[SG4] stannite Cu₂CdGeS₄(100) surface, 8.2 Å film (remark: doubtful: it includes the strain energy of another functional's geometry): γ_surf = 0.8 J m-2